formula	system	functional	remark	result
F-43m InSb containing 4.5×10²⁰ cm⁻³ of Si_In defects (3.12% of In sites)	without spin-orbit coupling, r2SCAN+rVV10 cell size and shape kept as before doping, periodically spaced neutral dopants	LAK on r2SCAN geometries	the same calculation in HSE06 missed its lab check	BM shift (undoped host, RBA, same electron density n) 0.936 eV; optical mass m$_{opt}$ of the unperturbed host bands filled to the same electron concentration 0.185 m0; unscreened plasma energy of the undoped host in the rigid-band approximation at the same electron concentration 1.83 eV
InN (P63mc) with Ge on 6.25% of the In sites (2.0×10²¹ cm⁻³)	periodic array of neutral dopants, at the undoped r2SCAN lattice, no spin-orbit coupling	LAK on r2SCAN geometries	the same calculation in HSE06 missed its lab check	BM shift (undoped host, RBA, same electron density n) 2.276 eV; optical mass m$_{opt}$ of the unperturbed host bands filled to the same electron concentration 0.556 m0; unscreened plasma energy of the undoped host in the rigid-band approximation at the same electron concentration 2.23 eV
ZnSe (F-43m) with Li on 3.12% of the Zn sites (6.9×10²⁰ cm⁻³)	periodic array of neutral dopants, at the undoped r2SCAN lattice, no spin-orbit coupling	TASK on r2SCAN geometries	the same calculation in HSE06 missed its lab check	band-filling shift of the absorption edge for as many holes in the rigid bands of the dopant-free host 0.273 eV; optical effective mass of the undoped host at the same hole concentration in the rigid-band approximation 0.694 m0; bare plasma frequency ω$_p$ of the pristine host under rigid-band p-type doping to the same carrier density 1.17 eV
MgZnO$_2$ (Pmc2₁) with 6.25% Ga substitution for Zn (1.3×10²¹ cm⁻³)	atomically ordered alloy, neutral dopants on a regular lattice, r2SCAN cell of the dopant-free crystal, SOC off	HSE06 on r2SCAN geometries	this method missed its lab check	BM shift (undoped host, RBA, same electron density n) 1.117 eV; optical mass m$_{opt}$ of the unperturbed host bands filled to the same electron concentration 0.488 m0; unscreened plasma energy of the undoped host in the rigid-band approximation at the same electron concentration 1.93 eV
Ga-doped wurtzite CdSe (P6₃mc) with Ga on 2.78% of the Cd sites (4.9×10²⁰ cm⁻³)	without spin-orbit coupling, r2SCAN+rVV10 cell size and shape kept as before doping, periodically spaced neutral dopants	TASK on r2SCAN geometries	the same calculation in HSE06 missed its lab check	BM shift (undoped host, RBA, same electron density n) 1.101 eV; optical mass m$_{opt}$ of the unperturbed host bands filled to the same electron concentration 0.341 m0; unscreened plasma energy of the undoped host in the rigid-band approximation at the same electron concentration 1.41 eV
F-43m ZnTe containing 5.6×10²⁰ cm⁻³ of Li_Zn defects (3.12% of Zn sites)	without spin-orbit coupling, r2SCAN+rVV10 cell size and shape kept as before doping, periodically spaced neutral dopants	r²SCAN	the same calculation in HSE06 missed its lab check	band-filling shift of the absorption edge for as many holes in the rigid bands of the dopant-free host 0.290 eV; optical effective mass of the undoped host at the same hole concentration in the rigid-band approximation 0.522 m0; bare plasma frequency ω$_p$ of the pristine host under rigid-band p-type doping to the same carrier density 1.21 eV
F-43m GaSb containing 5.5×10²⁰ cm⁻³ of Te_Sb defects (3.12% of Sb sites)	without spin-orbit coupling, r2SCAN+rVV10 cell size and shape kept as before doping, periodically spaced neutral dopants	TASK on r2SCAN geometries	the same calculation in HSE06 missed its lab check	BM shift (undoped host, RBA, same electron density n) 0.606 eV; optical mass m$_{opt}$ of the unperturbed host bands filled to the same electron concentration 0.176 m0; unscreened plasma energy of the undoped host in the rigid-band approximation at the same electron concentration 2.08 eV
GaAlAs$_2$ (space group P-4m2) with 6.25% of the As atoms replaced by Se (1.4×10²¹ cm⁻³)	atomically ordered alloy, neutral dopants on a regular lattice, r2SCAN cell of the dopant-free crystal, SOC off	HSE06 on r2SCAN geometries	this method missed its lab check	BM shift (undoped host, RBA, same electron density n) 0.486 eV; optical mass m$_{opt}$ of the unperturbed host bands filled to the same electron concentration 0.356 m0; unscreened plasma energy of the undoped host in the rigid-band approximation at the same electron concentration 2.30 eV
P6₃mc phase of GaN with 1.39% of its nitrogen atoms replaced by chlorine (6.1×10²⁰ cm⁻³)	periodic neutral impurities, r2SCAN lattice of the undoped host, spin-orbit coupling neglected	r²SCAN	the same calculation in HSE06 missed its lab check	BM shift (undoped host, RBA, same electron density n) 1.526 eV; optical mass m$_{opt}$ of the unperturbed host bands filled to the same electron concentration 0.463 m0; unscreened plasma energy of the undoped host in the rigid-band approximation at the same electron concentration 1.91 eV
F-43m InP containing 3.1×10²⁰ cm⁻³ of Hg_In defects (1.56% of In sites)	without spin-orbit coupling, r2SCAN+rVV10 cell size and shape kept as before doping, periodically spaced neutral dopants	LAK on r2SCAN geometries	the same calculation in HSE06 missed its lab check	upward shift of the absorption onset energy 0.125 eV; hole optical mass 0.591 m0; plasma energy E$_p$ without background dielectric screening 0.846 eV
GaAlAs2 (P-4m2) with Zn on 6.25% of the Al sites (6.8×10²⁰ cm⁻³)	ordered alloy, periodic array of neutral dopants, at the undoped r2SCAN lattice, no spin-orbit coupling	r²SCAN	the same calculation in HSE06 missed its lab check	band-filling shift of the absorption edge for as many holes in the rigid bands of the dopant-free host 0.266 eV; optical effective mass of the undoped host at the same hole concentration in the rigid-band approximation 0.484 m0; bare plasma frequency ω$_p$ of the pristine host under rigid-band p-type doping to the same carrier density 1.40 eV
cubic ZnS (F-43m) doped with I on 6.25% of the S sites (1.6×10²¹ cm⁻³)	periodic neutral impurities, r2SCAN lattice of the undoped host, spin-orbit coupling neglected	r²SCAN	the same calculation in HSE06 missed its lab check	BM shift (undoped host, RBA, same electron density n) 1.323 eV; optical mass m$_{opt}$ of the unperturbed host bands filled to the same electron concentration 0.505 m0; unscreened plasma energy of the undoped host in the rigid-band approximation at the same electron concentration 2.09 eV
F-43m InSb containing 9.0×10²⁰ cm⁻³ of Be_In defects (6.25% of In sites)	without spin-orbit coupling, r2SCAN+rVV10 cell size and shape kept as before doping, periodically spaced neutral dopants	TASK on r2SCAN geometries	the same calculation in HSE06 missed its lab check	band-filling shift of the absorption edge for as many holes in the rigid bands of the dopant-free host 0.624 eV; optical effective mass of the undoped host at the same hole concentration in the rigid-band approximation 0.387 m0; bare plasma frequency ω$_p$ of the pristine host under rigid-band p-type doping to the same carrier density 1.79 eV
Ia-3 In$_2$O$_3$ containing 1.9×10²¹ Br atoms/cm³ in place of 4.17% of the O atoms	periodic neutral impurities, r2SCAN lattice of the undoped host, spin-orbit coupling neglected	LAK on r2SCAN geometries	the same calculation in HSE06 missed its lab check	BM shift (undoped host, RBA, same electron density n) 1.680 eV; optical mass m$_{opt}$ of the unperturbed host bands filled to the same electron concentration 0.463 m0; unscreened plasma energy of the undoped host in the rigid-band approximation at the same electron concentration 2.39 eV
wurtzite CdS (P6₃mc) containing 1.2×10²¹ cm⁻³ of Br on the S site (6.25% substitution)	without spin-orbit coupling, r2SCAN+rVV10 cell size and shape kept as before doping, periodically spaced neutral dopants	r²SCAN	the same calculation in HSE06 missed its lab check	BM shift (undoped host, RBA, same electron density n) 1.576 eV; optical mass m$_{opt}$ of the unperturbed host bands filled to the same electron concentration 0.508 m0; unscreened plasma energy of the undoped host in the rigid-band approximation at the same electron concentration 1.84 eV
ZnTe (F-43m) with As on 1.56% of the Te sites (2.8×10²⁰ cm⁻³)	periodic array of neutral dopants, at the undoped r2SCAN+rVV10 lattice, no spin-orbit coupling	LAK on r2SCAN geometries	the same calculation in HSE06 missed its lab check	band-filling shift of the absorption edge for as many holes in the rigid bands of the dopant-free host 0.192 eV; optical effective mass of the undoped host at the same hole concentration in the rigid-band approximation 0.517 m0; bare plasma frequency ω$_p$ of the pristine host under rigid-band p-type doping to the same carrier density 0.861 eV
heavily arsenic-doped ZnO (P63mc, 6.25% of the zinc replaced, 2.6×10²¹ dopant atoms/cm³)	dopants neutral and periodically arranged, cell fixed at undoped r2SCAN, Wyckoff site symmetry m, no SOC	r²SCAN	the same calculation in HSE06 missed its lab check	BM shift (undoped host, RBA, same electron density n) 1.998 eV; optical mass m$_{opt}$ of the unperturbed host bands filled to the same electron concentration 0.584 m0; unscreened plasma energy of the undoped host in the rigid-band approximation at the same electron concentration 2.50 eV
F-43m ZnTe containing 2.8×10²⁰ cm⁻³ of Cl_Te defects (1.56% of Te sites)	without spin-orbit coupling, r2SCAN+rVV10 cell size and shape kept as before doping, periodically spaced neutral dopants	TASK on r2SCAN geometries	the same calculation in HSE06 missed its lab check; the sampled k-points may miss some valleys	optical band gap widening (undoped host, same electron concentration, jellium background) 0.426 eV; Drude effective mass of the pure host with as many conduction electrons on a homogeneous positive background 0.250 m0; bare free-carrier plasmon energy of the impurity-free host with the same number of added electrons in jellium 1.24 eV
GaAlAs2 (P-4m2) with C on 3.12% of the As sites (6.8×10²⁰ cm⁻³)	ordered alloy, periodic array of neutral dopants, at the undoped r2SCAN lattice, no spin-orbit coupling	r²SCAN	the same calculation in HSE06 missed its lab check	upward shift of the absorption onset energy 0.147 eV; hole optical mass 0.499 m0; plasma energy E$_p$ without background dielectric screening 1.37 eV
cubic ZnS (F-43m) doped with Br on 6.25% of the S sites (1.6×10²¹ cm⁻³)	periodic neutral impurities, r2SCAN lattice of the undoped host, spin-orbit coupling neglected	TASK on r2SCAN geometries	the same calculation in HSE06 missed its lab check	BM shift (undoped host, RBA, same electron density n) 1.102 eV; optical mass m$_{opt}$ of the unperturbed host bands filled to the same electron concentration 0.498 m0; unscreened plasma energy of the undoped host in the rigid-band approximation at the same electron concentration 2.10 eV
SnO2 (P42/mnm) with I on 1.04% of the O sites (5.7×10²⁰ cm⁻³)	periodic array of neutral dopants, at the undoped r2SCAN lattice, site symmetry m, no spin-orbit coupling	LAK on r2SCAN geometries	the same calculation in HSE06 missed its lab check; another form is close in energy, and other methods may prefer it	BM shift (undoped host, RBA, same electron density n) 0.990 eV; optical mass m$_{opt}$ of the unperturbed host bands filled to the same electron concentration 0.350 m0; unscreened plasma energy of the undoped host in the rigid-band approximation at the same electron concentration 1.50 eV
GaAlAs$_2$ (space group P-4m2) with 12.5% of the Al atoms replaced by Si (1.4×10²¹ cm⁻³)	atomically ordered alloy, neutral dopants on a regular lattice, r2SCAN cell of the dopant-free crystal, SOC off	LAK on r2SCAN geometries	the same calculation in HSE06 missed its lab check; the sampled k-points may miss some valleys	optical band gap widening (undoped host, same electron concentration, jellium background) 0.366 eV; Drude effective mass of the pure host with as many conduction electrons on a homogeneous positive background 0.386 m0; bare free-carrier plasmon energy of the impurity-free host with the same number of added electrons in jellium 2.21 eV
Zn$_2$SnO$_4$ (P$_{4122}$) with a 1.56% Cl fraction on the O sublattice (7.7×10²⁰ cm⁻³)	periodic array of neutral dopants, site beside 3 Zn and 1 Sn, at the undoped r2SCAN lattice, no spin-orbit coupling	r²SCAN	the same calculation in HSE06 missed its lab check	BM shift (undoped host, RBA, same electron density n) 0.963 eV; optical mass m$_{opt}$ of the unperturbed host bands filled to the same electron concentration 0.399 m0; unscreened plasma energy of the undoped host in the rigid-band approximation at the same electron concentration 1.63 eV
P6₃mc phase of ZnO with 1.39% of its zinc atoms replaced by bismuth (5.9×10²⁰ cm⁻³)	periodic neutral impurities, r2SCAN lattice of the undoped host, spin-orbit coupling neglected	LAK on r2SCAN geometries	the same calculation in HSE06 missed its lab check	BM shift (undoped host, RBA, same electron density n) 0.923 eV; optical mass m$_{opt}$ of the unperturbed host bands filled to the same electron concentration 0.398 m0; unscreened plasma energy of the undoped host in the rigid-band approximation at the same electron concentration 1.43 eV
Zn2SnO4 (P4122) with H on 3.12% of the O sites (1.5×10²¹ cm⁻³)	periodic array of neutral dopants, site beside 3 Zn and 1 Sn, at the undoped r2SCAN lattice, site symmetry 1, no spin-orbit coupling	TASK on r2SCAN geometries	the same calculation in HSE06 missed its lab check	BM shift (undoped host, RBA, same electron density n) 1.284 eV; optical mass m$_{opt}$ of the unperturbed host bands filled to the same electron concentration 0.487 m0; unscreened plasma energy of the undoped host in the rigid-band approximation at the same electron concentration 2.09 eV
F-43m InSb containing 4.5×10²⁰ cm⁻³ of Sn_Sb defects (3.12% of Sb sites)	without spin-orbit coupling, r2SCAN+rVV10 cell size and shape kept as before doping, periodically spaced neutral dopants	LAK on r2SCAN geometries	the same calculation in HSE06 missed its lab check	upward shift of the absorption onset energy 0.356 eV; hole optical mass 0.377 m0; plasma energy E$_p$ without background dielectric screening 1.28 eV
heavily titanium-doped ZnO (P63mc, 6.25% of the zinc replaced, 2.6×10²¹ dopant atoms/cm³)	dopants neutral and periodically arranged, cell fixed at undoped r2SCAN, Wyckoff site symmetry m, no SOC	TASK on r2SCAN geometries	the same calculation in HSE06 missed its lab check; another form is close in energy, and other methods may prefer it	BM shift (undoped host, RBA, same electron density n) 1.948 eV; optical mass m$_{opt}$ of the unperturbed host bands filled to the same electron concentration 0.559 m0; unscreened plasma energy of the undoped host in the rigid-band approximation at the same electron concentration 2.55 eV
V-doped Ge (Fd-3m, 3.4×10²⁰ cm⁻³, 0.781 at.% substitutional V)	periodic dopants in charge state q = 0, undoped lattice parameters from r2SCAN, w/o SOC, CB edge taken as E$_c$(L)	r²SCAN	the same calculation in HSE06 missed its lab check	band-filling shift of the absorption edge for as many holes in the rigid bands of the dopant-free host 0.421 eV; optical effective mass of the undoped host at the same hole concentration in the rigid-band approximation 0.267 m0; bare plasma frequency ω$_p$ of the pristine host under rigid-band p-type doping to the same carrier density 1.33 eV
Br-doped wurtzite CdS (P6₃mc) with Br on 2.78% of the S sites (5.5×10²⁰ cm⁻³)	without spin-orbit coupling, r2SCAN+rVV10 cell size and shape kept as before doping, periodically spaced neutral dopants	TASK on r2SCAN geometries	the same calculation in HSE06 missed its lab check	BM shift (undoped host, RBA, same electron density n) 0.967 eV; optical mass m$_{opt}$ of the unperturbed host bands filled to the same electron concentration 0.396 m0; unscreened plasma energy of the undoped host in the rigid-band approximation at the same electron concentration 1.39 eV
Sb-substituted rutile GeO$_2$ (P42/mnm) ([Sb] = 7.5×10²⁰ cm⁻³, 2.08% of Ge sites)	periodic neutral impurities, r2SCAN lattice of the undoped host, spin-orbit coupling neglected	LAK on r2SCAN geometries	the same calculation in HSE06 missed its lab check	BM shift (undoped host, RBA, same electron density n) 1.024 eV; optical mass m$_{opt}$ of the unperturbed host bands filled to the same electron concentration 0.415 m0; unscreened plasma energy of the undoped host in the rigid-band approximation at the same electron concentration 1.57 eV
heavily doped InGaZnO$_4$ (R3m) in which 1.4×10²¹ iodine atoms per cm³ replace 2.78% of the oxygen atoms	Ga and Zn in separate layers, periodic neutral dopants, site beside 1 Ga and 3 Zn, undoped r2SCAN lattice, no SOC	LAK on r2SCAN geometries	the same calculation in HSE06 missed its lab check	BM shift (undoped host, RBA, same electron density n) 1.323 eV; optical mass m$_{opt}$ of the unperturbed host bands filled to the same electron concentration 0.466 m0; unscreened plasma energy of the undoped host in the rigid-band approximation at the same electron concentration 2.01 eV
ZnO (space group P63mc) with 1.39% V occupancy of the Zn sites (5.9×10²⁰ V atoms per cm³)	periodic neutral impurities, r2SCAN lattice of the undoped host, spin-orbit coupling neglected	r²SCAN	the same calculation in HSE06 missed its lab check	BM shift (undoped host, RBA, same electron density n) 0.956 eV; optical mass m$_{opt}$ of the unperturbed host bands filled to the same electron concentration 0.395 m0; unscreened plasma energy of the undoped host in the rigid-band approximation at the same electron concentration 1.43 eV